Calculated properties

Formula & System & Theory & Remark & Thermochemical threshold E$_{th}$(0 K) [eV] \\
\hline
the gas-phase ion-pair formation e⁻ + GeH3(OiPr) → GeH2(OiPr)⁺ + H⁻ + e⁻ & - & PBE0-D3(BJ)//ωB97X-D3(BJ) & not checked against measurements & 9.87 \\
dissociative electron attachment to gas-phase SiBrI$_{3}$ yielding I⁻ and SiBrI$_{2}$ & - & B2GP-PLYP-D3(BJ)//ωB97X-D3(BJ) & not checked against measurements & -0.07 \\
dissociative electron capture by gaseous MoSCl$_{4}$ to give MoSCl$_{3}$⁻ and atomic chlorine & - & B2GP-PLYP-D3(BJ)//ωB97X-D3(BJ) & not checked against measurements & -0.44 \\
gas-phase dissociative ionization e⁻ + BH3(py) → BH3 + pyridine⁺ + 2 e⁻ & py: pyridine & CCSD(T)//ωB97X-D3(BJ) & not checked against measurements & 10.54 \\
electron-attachment-induced dissociation of gaseous MoCl into Cl⁻ and a neutral molybdenum atom & - & r2SCAN-D4//ωB97X-D3(BJ) & not checked against measurements & 0.20 \\
polar dissociation of an isolated CF$_{3}$OCF=CF$_{2}$ molecule to CF$_{3}$OCFCF⁺ and F⁻ by electron impact & parent molecule: perfluoro(methyl vinyl ether) & CCSD(T)//ωB97X-D3(BJ) & not checked against measurements; a ground state's spin is unsure & 11.74 \\
gas-phase EI fragmentation CoH$_{2}$F + e⁻ → [CoHF]⁺ + H + 2e⁻ & - & PBE0-D3(BJ)//ωB97X-D3(BJ) & not checked against measurements; a ground state's spin is unsure; a species has a lower, rearranged form & 10.88 \\
Ru(C$_{2}$H$_{4}$)(CO)$_{2}$⁻ formation through loss of neutral CO in DEA to gaseous Ru(C$_{2}$H$_{4}$)(CO)$_{3}$ & - & B2GP-PLYP-D3(BJ)//ωB97X-D3(BJ) & not checked against measurements & 0.18 \\
dissociative electron attachment to gas-phase MnH$_{2}$ yielding H⁻ and MnH & - & r2SCAN-D4//ωB97X-D3(BJ) & not checked against measurements; a ground state's spin is unsure & 2.24 \\
gas-phase dissociative electron attachment e⁻ + AlMe3(PH3) → AlMe2(PH3) + CH3⁻ & - & B2GP-PLYP-D3(BJ)//ωB97X-D3(BJ) & not checked against measurements & 3.54 \\
gas-phase ion-pair formation e⁻ + GaMe2(OEt) → GaMe2⁺ + OEt⁻ + e⁻ & - & r2SCAN-D4//ωB97X-D3(BJ) & not checked against measurements & 8.34 \\
polar dissociation of an isolated RuHF2 molecule to RuF2⁺ and H⁻ by electron impact & - & r2SCAN-D4//ωB97X-D3(BJ) & not checked against measurements & 12.01 \\
gas-phase dissociative electron attachment e⁻ + Mo(NtBu)2Cl2 → Mo(NtBu)2Cl⁻ + Cl & - & r2SCAN-D4//ωB97X-D3(BJ) & not checked against measurements & 2.88 \\
the gas-phase dissociative electron attachment e⁻ + SnOF → SnF⁻ + O & - & ωB97M-V//ωB97X-D3(BJ) & not checked against measurements & 2.39 \\
gas-phase EI fragmentation GeClI$_{2}$ + e⁻ → [GeClI]⁺ + I + 2e⁻ & - & CCSD(T)//ωB97X-D3(BJ) & not checked against measurements & 10.30 \\
gas-phase EI fragmentation CHFCl$_{2}$ + e⁻ → [CFCl$_{2}$]⁺ + H + 2e⁻ & - & PBE0-D3(BJ)//ωB97X-D3(BJ) & - & 12.16 \\